{"formula": "H-terminated Si(100)-(2×1) with one H per dimer atom", "case": "reaction Si-H* + SiH3(NSi2H6) → Si-NSi2H6* + SiH4 (ligand's swap with surface hydrogen), lateral cell size 1.18 nm²", "xc": "transition-state theory on HSE06-D3(BJ)//r2SCAN+rVV10 with a CCSD(T) cluster correction", "remark": "not checked against measurements", "log10 of the reaction rate per free site (s⁻¹) from the gas phase at 1 Torr and 100 °C": -17.9, "log10 of the reaction rate per free site (s⁻¹) from the gas phase at 1 Torr and 200 °C": -14.3, "log10 of the reaction rate per free site (s⁻¹) from the gas phase at 1 Torr and 300 °C": -12.0, "log10 of the reaction rate per free site (s⁻¹) from the gas phase at 1 Torr and 400 °C": -10.3, "log10(kf/s⁻¹) at 100 °C starting from the adsorbed pre-reaction complex": -13.0, "log10(kf/s⁻¹) at 200 °C starting from the adsorbed pre-reaction complex": -7.9}
{"formula": "amorphous SiO2 (4.1 F nm⁻²)", "case": "ligand transfer F* + SiCl3(CH3) → Cl* + SiFCl2(CH3), which hands Cl to a top Si atom (originally bonded to 3 O and 1 F), A = 1.45 nm² per surface cell", "xc": "transition-state theory on ωB97M-V//r2SCAN+rVV10", "remark": "r2SCAN+rVV10 missed its lab check on barriers; one patch of a glass that a learned potential made; the surface is metastable, as it has a lower form", "log10 of the reaction rate per free site (s⁻¹) from the gas at 1 Torr and 150 °C": -17.6, "log10 of the reaction rate per free site (s⁻¹) from the gas at 1 Torr and 250 °C": -14.2, "log10 of the reaction rate per free site (s⁻¹) from the gas at 1 Torr and 350 °C": -11.8, "log10 of the rate coefficient in s⁻¹ for crossing the activation barrier from the adsorbed state, 150 °C": -11.9, "log10 of the rate coefficient in s⁻¹ for crossing the activation barrier from the adsorbed state, 250 °C": -7.4, "log10 of the rate coefficient in s⁻¹ for crossing the activation barrier from the adsorbed state, 350 °C": -4.4}
{"formula": "H-terminated Ge(100)-(2×1) (one H per dimer atom)", "case": "etch step (*Ge)2(*GeH)Ge• + NF3(g) → (*Ge)2(*GeH)GeF + NF2(g) (the dangling bond taking F from NF3), 1.28 nm² slab model", "xc": "transition-state theory on HSE06-D3(BJ)//r2SCAN+rVV10 with a ωB97M-V cluster correction", "remark": "r2SCAN+rVV10 missed its lab check on barriers; semilocal DFT tends to lower or remove radicals' barriers", "log10 of the reaction rate per free site in s⁻¹ from the gas phase at 1 Torr and 25 °C": -2.8, "log10 of the reaction rate per free site in s⁻¹ from the gas phase at 1 Torr and 250 °C": -0.2, "log10 of the reaction rate per free site in s⁻¹ from the gas phase at 1 Torr and 600 °C": 1.4, "log₁₀[k(25 °C)/s⁻¹] for reaction from the adsorbed complex": 5.7}
{"formula": "C(100)-(2×1):F diamond, singly F-terminated dimer atoms", "case": "etch step (*C)2(*CF)CF + F(g) → (*C)(*CF)CF2 + *C• (F• breaking the C-C back bond), A = 1.01 nm² per surface cell", "xc": "transition-state theory on HSE06-D3(BJ)//r2SCAN+rVV10 with a ωB97M-V cluster correction", "remark": "r2SCAN+rVV10 missed its lab check on barriers; semilocal DFT tends to lower or remove radicals' barriers", "log10 of the reaction rate per free site (s⁻¹) from the gas at 1 Torr and 25 °C": -50.9, "log10 of the reaction rate per free site (s⁻¹) from the gas at 1 Torr and 250 °C": -27.5, "log10 of the reaction rate per free site (s⁻¹) from the gas at 1 Torr and 600 °C": -15.0}
{"formula": "F/NH-terminated β-Si3N4(0001) (6.0 F/nm², 6.0 NH/nm²)", "case": "etch step (*N)SiF3 + HCl(g) → *NH + SiClF3(g) (HCl breaking the last Si-N back bond; once the site has reacted with 2 HF), 1.50 nm² slab model", "xc": "transition-state theory on RPBE//r2SCAN+rVV10", "remark": "r2SCAN+rVV10 missed its lab check on barriers", "log10 of the reaction rate per free site in s⁻¹ from the gas phase at 1 Torr and 25 °C": -22.1, "log10 of the reaction rate per free site in s⁻¹ from the gas phase at 1 Torr and 250 °C": -11.6, "log10 of the reaction rate per free site in s⁻¹ from the gas phase at 1 Torr and 600 °C": -6.0}
{"formula": "4H-SiC(000-1) with bilayer-height steps and H termination away from the reaction site", "case": "reaction SiF4(g) → SiF3* + F* (dissociative adsorption; SiF3 goes to the Si atom and F to the C atom) at an atom of a step's edge and the lower terrace's nearest (bare Si and bare C), lateral cell area of 2.62 nm²", "xc": "transition-state theory on r2SCAN+rVV10", "remark": "this method missed its lab check on barriers; a barrierless path may exist; a lower path may exist", "log10 of the reaction rate per free site in s⁻¹ from the gas at 1 Torr and 1100 °C": 0.2, "log10 of the reaction rate per free site in s⁻¹ from the gas at 1 Torr and 1350 °C": 0.7, "log10 of the reaction rate per free site in s⁻¹ from the gas at 1 Torr and 1600 °C": 1.1}
{"formula": "β-ZrF4(-111) slab", "case": "ligand transfer F* + SnCl4 → Cl* + SnFCl3, which hands Cl to a top Zr atom (originally bonded to 6 F), A = 1.80 nm² per surface cell", "xc": "transition-state theory on ωB97M-V//r2SCAN+rVV10", "remark": "r2SCAN+rVV10 missed its lab check on barriers; a lower path may exist; the products lie above the transition state; the saddle may be that of another motion", "log10 of the reaction rate per free site (s⁻¹) from the gas at 1 Torr and 150 °C": -1.6, "log10 of the reaction rate per free site (s⁻¹) from the gas at 1 Torr and 250 °C": -1.3, "log10 of the reaction rate per free site (s⁻¹) from the gas at 1 Torr and 350 °C": -1.0, "log10 of the rate coefficient in s⁻¹ for crossing the activation barrier from the adsorbed state, 150 °C": 3.6, "log10 of the rate coefficient in s⁻¹ for crossing the activation barrier from the adsorbed state, 250 °C": 5.1, "log10 of the rate coefficient in s⁻¹ for crossing the activation barrier from the adsorbed state, 350 °C": 6.1}
{"formula": "In-adatom-stabilized clean InN(0001)-(2×2) surface", "case": "reaction HCl(g) → Cl* + H* (dissociative adsorption; Cl goes to the In adatom and H to the In rest atom) at an adatom and the nearest rest atom (bare In and bare In), lateral cell area of 1.30 nm²", "xc": "transition-state theory on rev-vdW-DF2//r2SCAN+rVV10", "remark": "r2SCAN+rVV10 missed its lab check on barriers; a barrierless path may exist; its electronic state is in doubt; the path was followed in a higher electronic state", "log10 of the reaction rate per free site in s⁻¹ from the gas at 1 Torr and 400 °C": 4.0, "log10 of the reaction rate per free site in s⁻¹ from the gas at 1 Torr and 550 °C": 3.9, "log10 of the reaction rate per free site in s⁻¹ from the gas at 1 Torr and 700 °C": 3.8}
{"formula": "Si0.5Ge0.5(100)-(2×1), with one H on each dimer atom", "case": "etch step (*Ge)(*Si)(*SiH)GeH + H2O(g) → (*Ge)(*Si)GeH(OH) + *SiH2 (H2O breaking the Ge-Si dimer bond), at the Ge that starts bonded to H at 1.54, Si at 2.40, Si at 2.46 and Ge at 2.44 Å, whose 2.46 Å bond breaks, 1.22 nm² cell", "xc": "transition-state theory on HSE06-D3(BJ)//r2SCAN+rVV10", "remark": "r2SCAN+rVV10 missed its lab check on barriers; one random arrangement of the alloy", "log10 of the reaction rate per free site in s⁻¹ from the gas phase at 1 Torr and 25 °C": -19.4, "log10 of the reaction rate per free site in s⁻¹ from the gas phase at 1 Torr and 250 °C": -9.8, "log10 of the reaction rate per free site in s⁻¹ from the gas phase at 1 Torr and 600 °C": -4.5, "log₁₀[k(25 °C)/s⁻¹] for reaction from the adsorbed complex": -13.3, "log₁₀[k(250 °C)/s⁻¹] for reaction from the adsorbed complex": -2.5}
{"formula": "hydroxylated monoclinic HfO2(-111) with 2.3 terminal and 2.3 bridging OH/nm²", "case": "reaction O-ZnEt* + H2O → O-Zn(OH)* + C2H6 (co-reactant's ligand exchange; following O-H* + ZnEt2 → O-ZnEt* + C2H6; the grafted Zn is bonded to one O and one OH of the surface), lateral cell area of 1.31 nm²", "xc": "transition-state theory on r2SCAN+rVV10", "remark": "this method missed its lab check on barriers; a higher saddle may lie on the way", "log10 of the reaction rate per free site in s⁻¹ from the gas at 1 Torr and 400 °C": 4.9, "lg(k/s⁻¹), adsorbed state → TS, at 100 °C": 0.7, "lg(k/s⁻¹), adsorbed state → TS, at 200 °C": 3.4, "lg(k/s⁻¹), adsorbed state → TS, at 300 °C": 5.1, "lg(k/s⁻¹), adsorbed state → TS, at 400 °C": 6.3}
{"formula": "unpassivated TiN(100) surface", "case": "reaction MeOH → OMe* + H* (dissociative adsorption), lateral cell area of 1.16 nm²", "xc": "transition-state theory on rev-vdW-DF2//r2SCAN+rVV10", "remark": "r2SCAN+rVV10 missed its lab check on barriers; its electronic state is in doubt", "log10 of the reaction rate per free site in s⁻¹ from the gas at 1 Torr and 300 °C": 4.9, "log10 of the reaction rate per free site in s⁻¹ from the gas at 1 Torr and 400 °C": 4.4, "lg(k/s⁻¹), adsorbed state → TS, at 100 °C": 9.2, "lg(k/s⁻¹), adsorbed state → TS, at 200 °C": 9.9, "lg(k/s⁻¹), adsorbed state → TS, at 300 °C": 10.3, "lg(k/s⁻¹), adsorbed state → TS, at 400 °C": 10.7}